Formula & Symmetry & Method & Remark & ΔE$_{mix}$ vs. P3m1 Hg$_{2}$ZnSe$_{3}$ and P3m1 Cd$_{2}$ZnSe$_{3}$ [meV/atom] \\
\hline
Cd3HgZn2Se6 & Cm & LDA & doubtful: it includes the strain energy of another functional's geometry & 1.045 \\